Computed values

Sr3Al2VO9 in P-3m1
functional: DFT-r2SCAN
first-neighbor distance r(Al–O): 1.88 angstrom
first-neighbor distance r(V–O): 1.88 angstrom
first-neighbor distance r(Sr–O): 2.68 angstrom

Ba4SmRu3O12 in Cm
functional: DFT-r2SCAN
first-neighbor distance r(Ru–O): 1.91 angstrom
first-neighbor distance r(Sm–O): 2.26 angstrom
first-neighbor distance r(Ba–O): 2.73 angstrom

CsAgNpBr5 in C2/c
functional: r2SCAN+U
first-neighbor distance r(Ag–Br): 2.69 angstrom
first-neighbor distance r(Np–Br): 2.90 angstrom
first-neighbor distance r(Cs–Br): 3.61 angstrom

Y5MgIn4 in P4/mmm
functional: DFT-r2SCAN
first-neighbor distance r(Y–In): 3.23 angstrom
first-neighbor distance r(Y–Mg): 3.26 angstrom

Tl3MnPu2Te6 in C2/m
functional: r2SCAN+rVV10
first-neighbor distance r(Mn–Te): 2.91 angstrom
first-neighbor distance r(Pu–Te): 3.09 angstrom
first-neighbor distance r(Tl–Te): 3.38 angstrom

CuSbF6 in R-3
functional: DFT-r2SCAN
first-neighbor distance r(Sb–F): 1.94 angstrom
first-neighbor distance r(Cu–F): 2.11 angstrom

LuCuS2 in Pnma
functional: DFT-r2SCAN
first-neighbor distance r(Cu–S): 2.29 angstrom
first-neighbor distance r(Lu–S): 2.61 angstrom

HSeF in P1
functional: r2SCAN+rVV10
first-neighbor distance r(H–F): 0.99 angstrom
d_NN(Se–Se): 2.36 angstrom

La2Pd21Si6 in Fm-3m
functional: DFT-r2SCAN
first-neighbor distance r(Pd–Si): 2.38 angstrom
d_NN(Pd–Pd): 2.68 angstrom
first-neighbor distance r(La–Pd): 2.88 angstrom

RhPd2 in I4/mmm
functional: DFT-r2SCAN
first-neighbor distance r(Rh–Pd): 2.73 angstrom

SrZn2AlSi in Imm2
functional: DFT-r2SCAN
first-neighbor distance r(Zn–Si): 2.50 angstrom
d_NN(Zn–Zn): 2.57 angstrom
first-neighbor distance r(Al–Si): 2.59 angstrom
first-neighbor distance r(Sr–Si): 3.22 angstrom

Y2FePt4Ge3 in P-4m2
functional: DFT-r2SCAN
first-neighbor distance r(Pt–Ge): 2.40 angstrom
first-neighbor distance r(Fe–Pt): 2.49 angstrom
first-neighbor distance r(Y–Pt): 3.19 angstrom

V3O5F in Pm
functional: r2SCAN+U
first-neighbor distance r(V–O): 1.73 angstrom
first-neighbor distance r(V–F): 2.01 angstrom

V3MoRh4 in Pmma
functional: DFT-r2SCAN
first-neighbor distance r(V–Rh): 2.64 angstrom
first-neighbor distance r(Mo–Rh): 2.67 angstrom

MgPd2Bi in Fm-3m
functional: DFT-r2SCAN
first-neighbor distance r(Mg–Pd): 2.88 angstrom
first-neighbor distance r(Pd–Bi): 2.88 angstrom

FeZr6Cl14 in Cmce
functional: r2SCAN+rVV10
first-neighbor distance r(Fe–Zr): 2.38 angstrom
first-neighbor distance r(Zr–Cl): 2.53 angstrom